Calculated properties

| crystal | symmetry | system | functional | result |
|---|---|---|---|---|
| SrZnIn3 | I4mm | - | DFT-HSE06 | ΔE_f -0.37 eV atom⁻¹ |
| YAlO2S | P4mm | (001) plane strained biaxially by -2.4% | PBE0 | theoretical E_g 5.41 eV |
| Au2CoSn | F-43m | - | DFT-r2SCAN | net spin moment 0.49 μ_B/atom |
| Cs3Tl2GaO6 | C2/m | (010) plane strained biaxially by +0.75% | DFT-HSE06 | conduction-band effective mass 0.30 mₑ |